Compound	Symmetry	Theory	Volume per atom [Å^3/atom]
Nb5W3Se8S8	P1	r2SCAN+D3(BJ)+SOC	20.3